{"compound": "Ag₂HgGeTe₄", "space_group": "#82", "method": "r2SCAN+rVV10", "bulk modulus [GPa]": 46}